First-principles data

- Fe impurity at the bcc-Mo Σ19(116)[1-10] STGB, most stable interstitial segregation site, A = 0.61 nm² per solute atom: r2SCAN (remark: this method missed its lab check) segregation energy from a substitutional site in bulk Mo (negative if bound) -0.33 eV